r2SCAN meta-GGA gives Zr incorporated on the Ba sublattice in cubic BaFeO3 in Pm-3m, no. 221 (1 out of 8) (remark: doubtful: it includes the strain energy of another functional's geometry) a substitutional energy of -1.9 eV.
HSE03 predicts that Zr5NbC5 in C2/m, no. 12 has a density of states within about 0.4 eV of the Fermi energy of 0.276 states/eV per atom.
DFT (PBEsol) predicts that Al incorporated on the Sn sublattice (4-fold site) in BaIr2Sn2 in Cmme, no. 67 (1 out of 12) has a substitutional energy of -0.3 eV.
HSE06 hybrid DFT gives a neutral Pd vacancy (next to 2 Ca and 10 Pd) in CaPd7 in Fm-3m, no. 225 (Pd-rich case, periodic cell with 32 atoms) (remark: doubtful: it includes the strain energy of another functional's geometry) a defect formation energy of 1.0 eV.